First-principles data

Boltzmann equation in r2SCAN run on Mg3Zn3Mn2Mo7ON14 [P3m1], temperature: 300 finished: ⟨Γ/ω⟩ (phonon BTE, r2SCAN, 300 K) = 1.12 %, off-diagonal fraction κOD/κL at 300 K (BTE, r2SCAN) = 2.00 %
Boltzmann equation in r2SCAN run on Ba4ZnGa12Ge4P6 [I-43m], temperature: 300 finished: ⟨Γ/ω⟩ (phonon BTE, r2SCAN, 300 K) = 1.56 %
Boltzmann equation in r2SCAN+rVV10 run on NiPS3 [C2/m], temperature: 300 finished: ⟨Γ/ω⟩ (phonon BTE, r2SCAN, 300 K) = 1.02 %, off-diagonal fraction κOD/κL at 300 K (BTE, r2SCAN) = 1.80 %
Boltzmann equation in r2SCAN run on Li5Mn4Ga5CrTe15 [Cm], temperature: 300 finished: ⟨Γ/ω⟩ (phonon BTE, r2SCAN, 300 K) = 2.14 %
Boltzmann equation in r2SCAN run on Rb2MgCl4 [Pnma], temperature: 300 finished: ⟨Γ/ω⟩ (phonon BTE, r2SCAN, 300 K) = 8.31 %
Boltzmann equation in r2SCAN run on CsTlZrTe3 [P21/c], temperature: 300 finished: ⟨Γ/ω⟩ (phonon BTE, r2SCAN, 300 K) = 8.59 %
Boltzmann equation in r2SCAN run on LiAg3Si2P4 [C2], temperature: 300 finished: ⟨Γ/ω⟩ (phonon BTE, r2SCAN, 300 K) = 8.90 %
Boltzmann equation in r2SCAN run on Ag2CdSnSe4 [P2/m] finished: ⟨Γ/ω⟩ (phonon BTE, r2SCAN, 300 K) = 8.32 %
Boltzmann equation in r2SCAN run on rutile MnF2 [P42/mnm], temperature: 300 finished: ⟨Γ/ω⟩ (phonon BTE, r2SCAN, 300 K) = 3.59 %, off-diagonal fraction κOD/κL at 300 K (BTE, r2SCAN) = 5.50 %
Boltzmann equation in r2SCAN run on Cs4HgGa2GeTe8 [Cc], temperature: 300 finished: ⟨Γ/ω⟩ (phonon BTE, r2SCAN, 300 K) = 10.64 %
Boltzmann equation in r2SCAN+rVV10 run on cinnabar HgTe [P3121], temperature: 300 finished: ⟨Γ/ω⟩ (phonon BTE, r2SCAN, 300 K) = 9.13 %
Boltzmann equation in r2SCAN+rVV10 run on Cs2HgSiTe4 [Fddd], temperature: 300 finished: ⟨Γ/ω⟩ (phonon BTE, r2SCAN, 300 K) = 10.30 %
Boltzmann equation in r2SCAN+rVV10 run on TlCuS [P4/nmm], temperature: 300 finished: ⟨Γ/ω⟩ (phonon BTE, r2SCAN, 300 K) = 20.07 %
Boltzmann equation in r2SCAN run on CeHfSbO6 [P-31c], temperature: 300 finished: ⟨Γ/ω⟩ (phonon BTE, r2SCAN, 300 K) = 1.30 %, off-diagonal fraction κOD/κL at 300 K (BTE, r2SCAN) = 4.12 %
Boltzmann equation in r2SCAN run on Y3AgCuAuTe6 [P3m1] finished: ⟨Γ/ω⟩ (phonon BTE, r2SCAN, 300 K) = 8.54 %
Boltzmann equation in r2SCAN run on KNa8V3O3S9 [Cc], temperature: 300 finished: ⟨Γ/ω⟩ (phonon BTE, r2SCAN, 300 K) = 8.10 %
Boltzmann equation in r2SCAN+rVV10 run on PbF4 [I4/mmm], temperature: 300 finished: ⟨Γ/ω⟩ (phonon BTE, r2SCAN, 300 K) = 8.68 %
Boltzmann equation in r2SCAN+rVV10 run on Mn3VS4 [Pm-3m], temperature: 300 finished: ⟨Γ/ω⟩ (phonon BTE, r2SCAN, 300 K) = 2.80 %, off-diagonal fraction κOD/κL at 300 K (BTE, r2SCAN) = 3.00 %
Boltzmann equation in r2SCAN+rVV10 run on Ru2TaIn [Fm-3m], temperature: 300 finished: ⟨Γ/ω⟩ (phonon BTE, r2SCAN, 300 K) = 0.39 %, off-diagonal fraction κOD/κL at 300 K (BTE, r2SCAN) = 0.61 %
Boltzmann equation in r2SCAN run on Be3CoSe4 [P-43m], temperature: 300 finished: ⟨Γ/ω⟩ (phonon BTE, r2SCAN, 300 K) = 0.36 %, off-diagonal fraction κOD/κL at 300 K (BTE, r2SCAN) = 0.59 %
Boltzmann equation in r2SCAN+rVV10 run on CsRbAgTaTe4 [P-1], temperature: 300 finished: ⟨Γ/ω⟩ (phonon BTE, r2SCAN, 300 K) = 9.31 %
Boltzmann equation in r2SCAN run on CsTl3Sn4S6 [P21], temperature: 300 finished: ⟨Γ/ω⟩ (phonon BTE, r2SCAN, 300 K) = 9.41 %
Boltzmann equation in r2SCAN run on Zn3CoS4 [P-43m], temperature: 300 finished: ⟨Γ/ω⟩ (phonon BTE, r2SCAN, 300 K) = 1.73 %, off-diagonal fraction κOD/κL at 300 K (BTE, r2SCAN) = 0.79 %
Boltzmann equation in r2SCAN+rVV10 run on Ag2GeTe2Se [Cmc21], temperature: 300 finished: ⟨Γ/ω⟩ (phonon BTE, r2SCAN, 300 K) = 9.42 %